With DFT-PBEsol, we obtain for trigonal ordered FrZn0.5Cd0.5I3 (space group P-3m1) (lattice fixed to that of Fr2MgZnI6) a computed direct band gap of 1.918 eV.